Computed values

Tl₂YScTe₃S (space group Pm, #6) was studied in RS-DDH, where its computed bandgap energy equals 1.28 eV. Within hybrid DFT (HSE06), InGa6Sb7 (space group R3m) is found to have a computed bandgap energy of 0.46 eV.